Computed values

DFT (r2SCAN) run on tetragonal GaRuSr [P4/nmm] finished: distance between the nearest ruthenium and gallium atoms = 2.50 Å, distance between the nearest strontium and gallium atoms = 3.11 Å
r²SCAN+U run on orthorhombic VMnAgO4 [Pnma] finished: distance between the nearest vanadium and oxygen atoms = 1.70 Å, distance between the nearest manganese and oxygen atoms = 2.09 Å, distance between the nearest silver and oxygen atoms = 2.30 Å